Simulation summary

| compound | space group | system | theory | V/N [Å³ per atom] |
|---|---|---|---|---|
| In2GaNSb2 | P3m1 | +1.5% biaxial strain in the (11-20) plane | LDA | 25 |
| BaSrZrPdO6 | F-43m | - | PBEsol | 13 |